LAK on r²SCAN geometries gives Nb-doped SnO2 (P42/mnm, 3.12% of Sn sites substituted, 8.6×10²⁰ cm⁻³) (periodic array of neutral dopants, at the undoped r2SCAN lattice, no spin-orbit coupling) (remark: not checked against measurements; dopant states pin the Fermi level, so the carrier count is an estimate) a proportion of the CBM wavefunction residing on Nb of 0.8 % and a minority-spin CBM minus majority-spin CBM of 0.010 eV.
TASK on r²SCAN geometries gives Nb-doped ZnO (P63mc, 6.25% of Zn sites substituted, 2.6×10²¹ cm⁻³) (periodic array of neutral dopants, at the undoped r2SCAN lattice, no spin-orbit coupling) (remark: not checked against measurements) a proportion of the CBM wavefunction residing on Nb of 2.4 % and a minority-spin CBM minus majority-spin CBM of 0.153 eV.
LAK on r²SCAN geometries predicts that Nb-doped SnO2 (P42/mnm, 6.25% of Sn sites substituted, 1.7×10²¹ cm⁻³) (periodic array of neutral dopants, at the undoped r2SCAN lattice, no spin-orbit coupling) (remark: not checked against measurements; dopant states pin the Fermi level, so the carrier count is an estimate) has a proportion of the CBM wavefunction residing on Nb of 4.8 % and a minority-spin CBM minus majority-spin CBM of 0.036 eV.